At the RPBE//rev-vdW-DF2 level, CH₃NH adsorbate on CoSi₂(111), Si-terminated (remark: the same calculation in rev-vdW-DF2 missed its lab check) shows a reaction energy to form it from the gases CH₄, NH₃ and H₂ of 0.76 eV. At the DFT (PBEsol) level, the band of the wag of NH2 bonded to Hf and Si (the 3rd highest in wavenumber of 3 such; one mode per cell) at the reacting site before the step N-HfCl3* + NH3 → N-HfCl2(NH2)* + HCl (earlier: HfCl4 binds at N-H and loses Cl as HCl) on (0001)-oriented β-Si₃N₄ with 6.0 NH₂ and 6.0 NH surface species per nm² (1.5 nm² supercell) (remark: such values missed their lab check in r2SCAN+rVV10; less sure, as it couples to atoms that were held) shows an ω_harm of 701 cm⁻¹. According to ωB97X-D3(BJ), gaseous GaHBr2 (name: dibromohydridogallium) has a Hirshfeld atomic charge of Ga of 0.44 e, a Hirshfeld atomic charge of H of -0.08 e and a Hirshfeld net atomic charge on each bromine of -0.18 e. At the HSE06 on r2SCAN geometries level, an O atom (bonded to 1 In, 2 Ga and 1 Zn at 1.89 to 2.46 Å) in non-crystalline In–Ga–Zn oxide with [In]:[Ga]:[Zn] = 2:1:2 (quenched structure 4, no defects) (remark: such values missed their lab check; a learned potential made the glass) shows a ¹⁷O quadrupolar coupling constant C_Q of 3.91 MHz. At the HSE06 ΔSCF on r2SCAN+rVV10 geometries level, a C atom (in a molecule with no bond to the surface; bonded to 3 H and N; one of 2 alike) of intact adsorbed SiMe3(NMe2) on (2×1)-reconstructed Si(100) surface with one Si–OH and one Si–H per dimer, all Si–OH on the same side of the row (surface coverage 0.85 nm⁻²) (remark: not checked against measurements) shows a C 1s binding energy shift vs. C bound to 3 H and N in gas-phase DMATMS of -0.78 eV. At the PBEsol ΔSCF on r2SCAN+rVV10 geometries level, an Al atom (in AlClHO; bonded to O and Cl, and to 2 O of the surface) of the adsorbed product of the step O-AlCl2* + H2O → O-AlCl(OH)* + HCl (earlier: AlCl3 monomer binds at O-H and loses Cl as HCl) on OH-terminated amorphous InGaZnO₄ (6.9 OH nm⁻²) (surface coverage 0.86 nm⁻²) (remark: not checked against measurements; one small patch, and a learned potential made the glass; the surface is metastable, as it has a lower form; the product may have lower forms) shows a ΔBE(Al 2p3/2) vs. gas-phase AlCl₃ (reference Al bonded to 3 Cl) of -4.05 eV. According to DFT (r2SCAN), the Si_Al substitution in the TaN(001)/amorphous Al₂O₃/TaN(001) sandwich containing 4.8 extra O per nm² (2.9 Å from the electrode's outermost atomic layer at interface 1, bonded to 4 O, 8.0×10¹³ cm⁻²) (remark: one site in one model; includes a wider rearrangement of the stack; not checked against measurements) has a formation energy at the electrode's Fermi level (against Si and fcc Al) of 1.54 eV. According to RPBE//r2SCAN+rVV10, trichloro(cyclopentadienyl)hafnium adsorbed on bare Ru(0001) surface (1.01 nm² surface unit cell) (remark: not checked against measurements; the adsorbed molecule has a nearly broken bond) has an adsorption energy for molecular (undissociated) adsorption, negative if favorable of -0.45 eV.